First-principles data

[rev-vdW-DF2] Si-terminated TaSi2(10-12) with one Ta atom 3.3 Å below the surface replaced by Rh: perpendicular height of rhodium measured from the outermost atoms of the clean surface = -3.49 Å, Rh off-centering distance = 0.21 Å, Rh–Si NN distance = 2.48 Å, Rh–Ta NN distance = 3.10 Å, Bader effective charge of Rh = -0.77 e, maximum displacement of the host atoms = 0.30 Å
[rev-vdW-DF2] single Rh-for-Al substitution 2.1 Å under the mixed Al–Co termination of CoAl(110): perpendicular height of rhodium measured from the outermost atoms of the clean surface = -2.06 Å, Rh off-centering distance = 0.06 Å, Rh–Co NN distance = 2.44 Å, Rh–Al NN distance = 2.82 Å, Bader effective charge of Rh = -0.71 e, maximum displacement of the host atoms = 0.11 Å
[rev-vdW-DF2] Rh substituting for one W atom at a depth of 3.1 Å in W(100): perpendicular height of rhodium measured from the outermost atoms of the clean surface = -3.07 Å, Rh off-centering distance = 0.01 Å, Rh–W NN distance = 2.74 Å, Bader effective charge of Rh = -0.75 e, maximum displacement of the host atoms = 0.06 Å